## Pt5NiCu4(110) surface (P4/mmm, No. 123), 7.7 Å thick film
r²SCAN results
remark: doubtful
work function φ: 5.21 eV